r²SCAN run on Lu2InBiO6 (R3) finished: ΔHf = -2.64 eV atom⁻¹
HSE run on CaAuCu4 (F-43m) finished: calculated energy band gap = 0.00 eV
r2SCAN+rVV10 run on TaZnSi2 (P4/mmm), on the lattice of TaZnAl2 (remark: doubtful) finished: average Fermi velocity = 5.737 10⁵ m/s
r2SCAN+D3(BJ) run on Al4Ga2N3P3 (Cm) finished: ΔHf = -0.65 eV atom⁻¹
GGA-PBEsol run on ZnCdAlGa3O8 (P-1) finished: volume per atom = 10.6 Å³ per atom
HSE run on Ni3C (R-3c), +2.4% biaxial strain in the (0001) plane, other dimensions held finished: calculated energy band gap = 0.00 eV
vdW-DF-C09 run on MgYNi2Si2 (P-3m1) (remark: doubtful: it includes the strain energy of another functional's geometry) finished: ΔHf = -0.67 eV atom⁻¹
r²SCAN run on ScWF6 (Fm-3m) (remark: without LO-TO splitting) finished: highest optical phonon frequency at Γ = 591 cm^-1
PET-OMat-S (machine-learned potential) run on Ti2NbMg (P4/mmm) finished: bulk modulus B0 = 68 GPa
SCAN+rVV10 run on Ga5P2As2Sb (R3m) finished: volume per atom = 22.7 Å³ per atom
HSE run on InAl3P2Sb2 (R3m) finished: calculated smallest valence-to-conduction band gap at the same k-point = 1.173 eV
PET-MAD-S 1.6 (machine-learned potential) run on Ba2Zn4AlGaCd2 (Amm2) finished: lowest optical-branch frequency at the BZ center (negative for an imaginary mode) = 39.15 cm^-1
GGA-PBEsol run on Heusler VRu2Si, under 5 GPa pressure (remark: not the ground state) finished: volume per atom = 12.4 Å³ per atom
PET-MAD-S 1.6+D3(BJ) (machine-learned potential) run on HgAlSBr (P3m1) finished: elastic modulus C44 = 5.07 GPa, VRH Poisson's ratio = 0.285
r²SCAN run on BaRuSb (P4/nmm) finished: density = 6.970 g/cm3, average nearest-neighbor distance ⟨dNN⟩ = 2.907 angstrom, lattice parameter along the a axis = 4.561 angstrom, lattice parameter c = 8.249 angstrom, average distance from the Sb site to its 4 nearest neighbors = 2.644 angstrom
rVV10 run on AlSiTe3 (C2/m) (remark: doubtful) finished: hole conductivity effective mass (directional harmonic mean) = 0.385 m₀
DFT-LDA run on Zr2Co (I4/mmm), on the lattice of Ti2Co finished: density of states within about 0.2 eV of the Fermi energy = 0.840 states/eV per atom, average Fermi velocity = 3.896 10⁵ m/s
BLYP run on VRuCo2 (P4/mmm) finished: density of states within about 0.4 eV of the Fermi energy = 1.047 states/eV per atom
GGA-PBEsol run on Hf3TaC2N2 (P4/mmm) finished: density of states within about 0.2 eV of the Fermi energy = 0.285 states/eV per atom, Hill shear modulus = 195.0 GPa, VRH Young's modulus = 477.2 GPa, elastic modulus C11 = 540.3 GPa, elastic modulus C12 = 224.8 GPa, elastic modulus C13 = 110.1 GPa
r²SCAN run on BeZnTeSe (Cc) finished: ΔHf = -0.68 eV atom⁻¹
GGA-PBEsol run on MgLaCu (P4/nmm) finished: density of states within about 0.2 eV of the Fermi energy = 0.761 states/eV per atom, Hill shear modulus = 13.01 GPa, VRH Young's modulus = 35.73 GPa, elastic modulus C11 = 57.47 GPa, elastic modulus C12 = 48.00 GPa, elastic modulus C13 = 38.34 GPa
DFT-LDA run on ScAl2N3 (I-4m2) finished: calculated smallest valence-to-conduction band gap at the same k-point = 2.333 eV
GGA-PBEsol run on ordered Ge0.75Si0.25 (P3m1), biaxially strained by -2% in the (0001) plane finished: total energy per atom referenced to zero strain = 10.45 meV per atom, average in-plane normal stress (+ tensile, − compressive) = -3.998 GPa
r²SCAN run on HfGeSe4 (I41/a), +2.4% uniaxial strain along [100] finished: density of states within about 0.4 eV of the Fermi energy = 0.249 states/eV per atom, total energy per atom referenced to zero strain = 4.149 meV per atom, uniaxial tensile stress (negative in compression) = 2.396 GPa
PET-OMAD-S (machine-learned potential) run on ordered Sc0.6In0.4N (Immm) finished: bulk modulus B0 = 189 GPa
r2SCAN+D3(BJ) run on Na2Ca2AsP (P-4m2) finished: static dielectric constant ε0 = 9.2
r2SCAN-L run on PtAg5 (P-6m2) finished: ΔHf = -0.02 eV atom⁻¹
HISS run on CeSnO4 (P4/mmm), biaxially strained by -1.5% in the (001) plane finished: volume per atom = 11.6 Å³ per atom
B1WC run on BaLuF5 (P4/mmm) finished: calculated energy band gap = 8.37 eV
HSE run on SnSi2 (P3m1), biaxially strained by +2.4% in the (0001) plane finished: calculated smallest valence-to-conduction band gap at the same k-point = 0.481 eV
r2SCAN+D4 run on Mg5ZnSSe2Te3 (Pm) (remark: doubtful: it includes the strain energy of another functional's geometry) finished: energy relative to the composition-weighted average of Zn6SSe2Te3 and Mg6SSe2Te3 in their Pm forms = 20.02 meV per atom
GGA-PBEsol run on Ca2Pt3Ag (R-3m), constrained to the Ca2Pt3Cu lattice finished: room-temperature resistivity = 21.6 μΩ-cm